DFT results

We ran PET-MAD-S 1.6 (machine-learned potential) on CaCuAl (P-62m) (remark: without LO-TO splitting) and found that its maximum zone-center phonon frequency (no LO-TO splitting) is 287 1/cm.
When NiPdAg4 (Pmmm) (on the lattice of PtPdAg4) is calculated with DFT (PBEsol), the near-Fermi-level density of states (DOS, window half-width ≈ 0.2 eV) is 0.526 states/eV per atom.